First-principles data

r2SCAN+rVV10 gives a B2 HoMg (100)/orthorhombic Sb₂S₃ (100) stack (remark: this method failed a lab check: work of separation) a W_sep of 4.44 J m⁻².

r2SCAN predicts that a (21-31) slab of La₂Ni₁₆Ga intermetallic [R3m] has a surface energy γ of 1.9 J m⁻².

HSE06+SOC gives the junction between GaSb and Ga0.875In0.125Sb, (110) orientation, at the in-plane lattice constant of Ga0.875In0.125Sb an electron barrier from GaSb into Ga0.875In0.125Sb of -0.0408 eV, a hole barrier from GaSb into Ga0.875In0.125Sb of 0.00535 eV, a theoretical band gap of GaSb of 0.451 eV and a theoretical band gap of Ga0.875In0.125Sb of 0.416 eV.

r2SCAN+rVV10 gives a cubic La₂Hf₂O₇ (110)/orthorhombic Ba₂ZnSb₂ (110) stack, fit 2 a W_sep of 0.518 J m⁻², a minimum distance across the interface d_min of 2.38 angstrom and a dipole potential step across the interface of -0.0136 eV.

r2SCAN with HSE06 band edges gives the LaTi–a-Al₂O₃ interface (remark: a learned potential made the glass; doubtful) a p-type Schottky barrier height of 5.03 eV.

r2SCAN+rVV10 gives Fm-3m LaS(100) on I-42d CuGaTe2(110) (remark: this method failed a lab check: work of separation) a W_sep of 1.10 J m⁻².

r2SCAN+rVV10 gives a cubic ErSb (100)/fcc Cu (100) stack, fit 4 a W_sep of 1.92 J m⁻², a minimum distance across the interface d_min of 2.56 angstrom and a Φ(ErSb) − Φ(Cu) of -0.479 eV.

r2SCAN+rVV10 with HSE06 band edges gives Pmmn CrSBr(001) on P-4m2 AlInAs2(112) [zincblende (110)] a hole barrier from CrSBr into AlInAs₂ of -1.27 eV and an electron barrier from AlInAs₂ into CrSBr of -0.932 eV.

r2SCAN+rVV10 gives an orthorhombic ZrGe₂ (010)/cubic SnF₃ (100) stack (remark: this method failed a lab check: work of separation) a W_sep of 1.75 J m⁻².

r2SCAN+rVV10 predicts that a TiO₂ (110) [P4₂/mnm]/monoclinic Ta₂O₅ (110) stack has a W_sep of 0.827 J m⁻², a minimum distance across the interface d_min of 1.76 angstrom and a dipole potential step across the interface of -0.141 eV.

r2SCAN+rVV10 with HSE06 band edges predicts that rock-salt TbN (100) deposited on cubic AlP (100) (remark: 4f levels left out) has a hole barrier from TbN into AlP of 0.106 eV and an electron barrier from AlP into TbN of -1.43 eV.

r2SCAN+rVV10 gives a bcc Li (111)/tetragonal Mn₂Au (110) stack, fit 3 a W_sep of 1.86 J m⁻², a minimum distance across the interface d_min of 2.62 angstrom and a Φ(Li) − Φ(Mn₂Au) of -1.80 eV.